* biaxially strained (−3.0%) clean Si(001)-(2×1), reaction SiHCl3(g) → SiHCl2* + Cl* (dissociative adsorption; the two halves go to the two atoms of one dimer) at whichever two nearby dimer atoms give the lowest path (bare Si and bare Si), 2.22 nm² surface cell: RPBE//r2SCAN+rVV10 (remark: not checked against measurements) adsorption energy before reaction (negative if bound) 0.17 eV, reaction energy (from the separated reactants to the product) -1.41 eV
* α-cristobalite SiO2(101) with single silanols (one OH per surface Si) at 4.9 per nm², reaction O-SiH(NMe2)2* + H → O-SiH(NMe2)(NMeCH2)* + H2 (hydrogen abstraction by a radical; following O-H* + SiH(NMe2)3 → O-SiH(NMe2)2* + HNMe2; the grafted Si is bonded to one O of the surface), 1.63 nm² surface cell: RPBE//r2SCAN+rVV10 (remark: not checked against measurements) adsorption energy before reaction (negative if bound) 0.08 eV, reaction energy (from the separated reactants to the separated products) -0.50 eV, reaction energy (from the separated reactants to the separated products, at the best site found) -0.73 eV, reaction energy (from the separated reactants to the adsorbed products, before desorption) -0.48 eV, desorption energy of the gaseous product -0.02 eV
* Ge(110):H (1 H per top Ge), etch step (*Ge)(*GeH)2GeH + HF(g) → (*Ge)(*GeH)2GeF + H2(g) (HF replacing H), 1.36 nm² surface cell: r2SCAN+rVV10 (remark: not checked against measurements) adsorption energy before reaction (negative if bound) -0.15 eV, reaction energy (from the separated reactants to the separated products) -0.42 eV, reaction energy (from the separated reactants to the adsorbed products, before desorption) -0.46 eV, desorption energy of the gaseous product 0.05 eV
* Si0.5Ge0.5(100)-(2×1), with one H on each dimer atom, etch step (*Ge)(*GeH)(*Si)SiH + HF(g) → (*Ge)(*Si)SiHF + *GeH2 (HF breaking the Si-Ge dimer bond), at a site where one Si atom starts bonded to H at 1.49, Si at 2.36, Ge at 2.40, Ge at 2.45 Å, 1.22 nm² cell: ωB97M-V//r2SCAN+rVV10 (remark: not checked against measurements; one random arrangement of the alloy) adsorption energy before reaction (negative if bound) -0.21 eV, reaction energy (from the separated reactants to the product) -1.22 eV
* bare Pt(111), reaction H2 → H* + H* (dissociative adsorption), 1.07 nm² cell: rev-vdW-DF2//r2SCAN+rVV10 (remark: not checked against measurements; its electronic state is in doubt) adsorption energy before reaction (negative if bound) -0.04 eV, reaction energy (from the separated reactants to the product) -0.78 eV, reaction energy (from the separated reactants to the product, at the best site found) -0.86 eV
* 4H-polytype SiC, (000-1) surface with bilayer steps, remaining dangling bonds terminated by H, reaction SiH3Cl(g) → SiH3* + Cl* (dissociative adsorption; SiH3 goes to the C atom and Cl to the Si atom) at an atom of a step's edge and a top atom bonded to it (bare Si and bare C), 2.62 nm² surface cell: HSE06-D3(BJ)//r2SCAN+rVV10 (remark: not checked against measurements) adsorption energy before reaction (negative if bound) -0.53 eV, reaction energy (from the separated reactants to the product) -3.57 eV
* bare NiSi(010), in the setting Pnma, whose b is the shortest axis, etch step CH3F(g) → CH3 (on 2 Ni) + F (on 1 Si) (CH3F breaking its C-F bond), 1.13 nm² cell: r2SCAN+rVV10 (remark: not checked against measurements; the surface is metastable, as it has a lower form) adsorption energy before reaction (negative if bound) -0.36 eV, reaction energy (from the separated reactants to the product) -2.25 eV
* β-Si3N4(0001) surface with 6.0 NH2 groups and 6.0 NH groups per nm², etch step (*N)2(*NH)GeF + HF(g) → (*N)2GeF2···*NH2 (HF adding across the Ge-N back bond (to *NH); Ge in place of the reacting Si atom), 1.50 nm² surface cell: rev-vdW-DF2//r2SCAN+rVV10 (remark: not checked against measurements) adsorption energy before reaction (negative if bound) -0.72 eV, reaction energy (from the separated reactants to the product) -0.10 eV
* hydroxylated monoclinic HfO2(-111), with 2.3 terminal OH and 2.3 bridging OH per nm², reaction O-H* + SiMe3(OEt) → O-SiMe3* + EtOH (first ligand exchange), 1.31 nm² cell: ωB97M-V//r2SCAN+rVV10 (remark: not checked against measurements) adsorption energy before reaction (negative if bound) -1.38 eV, reaction energy (from the separated reactants to the separated products, at the best site found) -0.63 eV
* (10-14) MgCl2 surface, ligand transfer Cl* + H(Me2amd) → Me2amd* + HCl (Me2amd = N,N'-dimethylacetamidinate), which hands Me2amd to a top Mg atom (originally bonded to 5 Cl), 1.56 nm² surface cell: ωB97M-V//r2SCAN+rVV10 (remark: not checked against measurements) adsorption energy before reaction (negative if bound) -1.51 eV, reaction energy (from the separated reactants to the adsorbed products, before desorption) 0.33 eV, reaction energy (from the separated reactants to the separated products, in the surface's lowest form found) 0.33 eV
* H/GaN(0001), with the reaction site excluded from the H coverage, reaction AlCH3(g) + NH2* → NH(AlH(CH3))* (insertion in a surface bond) at a surface Ga atom, 0.75 ML H coverage, H on an adjacent Ga, 1.05 nm² surface cell: r2SCAN+rVV10 (remark: not checked against measurements; the surface rearranged as it relaxed) adsorption energy before reaction (negative if bound) -3.91 eV, reaction energy (from the separated reactants to the product) -3.57 eV
* amorphous InGaZnO4 with 6.9 OH per nm², reaction O-SnBr3* + H2O → O-SnBr2(OH)* + HBr (co-reactant's ligand exchange; following O-H* + SnBr4 → O-SnBr3* + HBr; the grafted Sn is bonded to two O of the surface), 1.16 nm² cell: r2SCAN+rVV10 (remark: not checked against measurements; one patch of a glass that a learned potential made) adsorption energy before reaction (negative if bound) -1.09 eV, reaction energy (from the separated reactants to the separated products) 1.03 eV, reaction energy (from the separated reactants to the separated products, at the best site found) 0.19 eV, reaction energy (from the separated reactants to the adsorbed products, before desorption) 0.63 eV, desorption energy of the gaseous product 0.41 eV
* pristine InP(110), reaction PH2C(CH3)3(g) → PHC(CH3)3* + H* (dissociative adsorption; PHC(CH3)3 goes to the In atom and H to the P atom) at two bonded surface atoms (bare In and bare P), 1.47 nm² supercell: HSE06-D3(BJ)//r2SCAN+rVV10 (remark: not checked against measurements) adsorption energy before reaction (negative if bound) -1.35 eV, reaction energy (from the separated reactants to the product) -1.08 eV
* hydroxylated anatase TiO2(001), OH_t density = 4.7 nm⁻² (t = terminal), reaction O-H* + MoO2Cl2 → O-MoO2Cl* + HCl (first ligand exchange), 1.28 nm² surface cell: RPBE//r2SCAN+rVV10 (remark: not checked against measurements; a more strongly bound state lies off this path) adsorption energy before reaction (negative if bound) 0.03 eV